[PBEsol] BaLaNiBiO6 (space group Cm): computed HOMO-LUMO energy gap ΔEHL = 0.025 eV
[optB88-vdW] L12 NbRu3 (space group Pm-3m), Pb substituting for Nb, 1 in 8: average DOS within approximately ±0.4 eV of the Fermi level = 1.140 states/eV per atom
[HSE06] Ca3Pt8In (space group Cm): average DOS within approximately ±0.4 eV of the Fermi level = 0.368 states/eV per atom
[PBEsol] Al4Ag3CuO8 (space group R-3m, No. 166): computed E_gap = 1.47 eV
[r2SCAN] LiSbS2 (space group R-3, No. 148), zinc-on-lithium substitution (Zn_{Li}), 16.7% Zn substitution: lattice parameter a = 14.11 Å, lattice parameter c = 9.301 Å, average distance from the impurity site to the 6 nearest atoms = 2.728 Å, relative change in volume per atom = 0.584 %
[PBEsol] MgCdZn2Se4 (space group Cm), (010) surface, 6.2 Å film: surface energy = 0.43 J m-2
[r²SCAN+D3(BJ)] Rh5IrS8 (space group I-4m2, No. 119), neutral carbon in an interstitial position (C_{i}), 28-atom supercell, referenced to the pure elements (remark: doubtful): energy of formation = 2.69 eV
[PET-MAD-S 1.6 (machine-learned potential)] Y6RuSb2 (space group P-62m): incompressibility = 59 GPa
[PBEsol] HfRh2Co (space group P4/mmm), neutral Co-on-Hf antisite, 32-atom cell (remark: doubtful: it relaxed to a cell whose proportions differ from the given one's by over 8%): average DOS within approximately ±0.4 eV of the Fermi level = 1.188 states/eV per atom, spin polarisation near the Fermi level = -5.18 %, total spin moment ms of the cell = 5.942 μB, maximum local spin moment = 1.868 μB
[PBEsol] TlRbI2 (space group R-3m, No. 166): atomic volume = 44.6 Å^3/atom
[HSE06] Zr2TiPt2NiGe3 (space group Imm2): avg. distance from Zr to its 10 NNs = 2.858 Å
[r2SCAN] In8As3Sb5 (space group R3m), neutral Sb vacancy (site 4 of 5), 48-atom cell, from the pure elements (remark: doubtful): energy of formation = 2.42 eV
[r2SCAN] Sc4RhAu2Ag (space group R-3m), (11-20) surface, 11.8 Å film: ⟨dNN⟩ = 2.762 Å, vertical distance between the film's topmost and bottommost nuclei = 9.638 Å, min. internuclear distance = 2.616 Å
[PBEsol] LuYSb2O8 (space group C2, No. 5): incompressibility = 156 GPa
[BEEF-vdW] ditellurium bromide (Te2Br) (space group Pnma, No. 62), iodine-on-bromine substitution (I_{Br}) (site 2 of 2), 1 in every 16 substituted: substitution energy E_sub = 0.30 eV
[MACE-MPA-0 (machine-learned potential)] Ti2Fe3Pt4 (space group C2/m), (001) surface, 23.0 Å film: surface energy = 2.31 J m-2
[r2SCAN] Cu2NiCo2 (space group I4mm, No. 107): average DOS within approximately ±0.2 eV of the Fermi level = 0.705 states/eV per atom, spin polarisation near the Fermi level = -58.19 %, maximum local spin moment = 1.896 μB
[PBEsol] BiCu3Ba2O6 (space group P4/mmm, No. 123): incompressibility = 96 GPa
[r2SCAN] dizirconium carbide (Zr2C) (space group R-3m, No. 166): atomic volume = 17.3 Å^3/atom
[HISS] SrCd2Ge2 (space group I4/mmm), (100) surface, 6.7 Å film: computed E_gap = 0.00 eV
[PBEsol] Ag2GeS2Te (010) surface (space group Imm2, No. 44), 5.9 Å thick layer: surface energy = 0.28 J m-2
[HSE06] InMn2CuSe4 (space group I-42m, No. 121), neutral oxygen in an interstitial position (O_{i}), 32-atom supercell, referenced to the pure elements (remark: doubtful: it includes the strain energy of another functional's geometry): energy of formation = 1.70 eV
[PBEsol] Os2TiMg (space group Cmmm, No. 65): ΘD (elastic) = 352.4 K
[PBEsol] Zn2HgMgTe4 (space group I-4, No. 82): ΔHf = -0.43 eV atom⁻¹
[r²SCAN+SOC] TaW3Mo8 (space group Immm), (001) surface, 14.2 Å film: average DOS within approximately ±0.2 eV of the Fermi level = 0.688 states/eV per atom
[LDA] HgTeCl (space group P-1), sheet, 3 layers: electron effective mass m* = 0.18 m_e
[PBEsol] Ta5ZrC6 (010) surface (space group Cmmm, No. 65), 13.4 Å thick layer: surface energy = 1.82 J m-2
[HSE06] titanium(II) sulfide (TiS) (space group I41md, No. 109), (110)-oriented surface, 11.3 Å thick layer: computed E_gap = 0.52 eV
[SCAN+rVV10] Ga2MgTe4 (space group R-3m, No. 166), neutral antisite magnesium on the tellurium sublattice (Mg_{Te}) (4-fold site), 28-atom supercell, referenced to the pure elements (remark: doubtful: it includes the strain energy of another functional's geometry): energy of formation = 2.10 eV
[HSE06] Zn3Mg3S5Se (space group Cm, No. 8): lattice parameter a = 6.836 Å, cell length b = 11.88 Å, lattice parameter c = 6.843 Å
[r2SCAN] Pt5Ta (010) surface (space group Cmmm, No. 65), 11.8 Å thick layer: ⟨dNN⟩ = 2.711 Å, vertical distance between the film's topmost and bottommost nuclei = 9.619 Å, min. internuclear distance = 2.681 Å
[LDA] Sn2S3Se (space group Cm), sheet, 1 layer: computed E_gap = 1.00 eV